formula	case	method	remark	result
Ta(HF)NF4 adsorbed on N-terminated ε-TaN(10-11)	-	rev-vdW-DF2	this method missed its lab check; some starts fell apart, so it may be short-lived	formation energy taking Ta(s), HF(g), NH3(g) and H2(g) as the reference states -7.90 eV
clean Cu(111)	O atom (bonded to 2 O) of intact adsorbed O3, adsorption density 1.14 nm⁻²	PBEsol ΔSCF on r2SCAN+rVV10 geometries	not checked against measurements; at best metastable, as a reacted form is lower	core-level O 1s binding-energy shift (relative to O bonded to 2 O in gaseous O3, after adding the adsorbate-free surface's work function) -9.98 eV
nitrogen at the symmetric [-111] tilt boundary Σ7 (321) of bcc molybdenum	1.08 at/nm² of solute	GGA-PBEsol	the same calculation in r2SCAN missed its lab check	E_seg at the most stable site (reference: most stable site in bulk Mo, negative = bound) -1.71 eV
reaction C2* → 2 C* on Si-terminated TiSi(210) (axes b < c < a)	-	harmonic transition-state theory on RPBE//rev-vdW-DF2	the surface itself rearranges; only an estimate, as no saddle converged	log10 k_fwd (s⁻¹) at 200 °C -3.4; log10 k_fwd (s⁻¹) at 300 °C -0.4; log10 k_fwd (s⁻¹) at 400 °C 1.6; log10 k_b (s⁻¹ per site, unit coverages) at 300 °C 8.4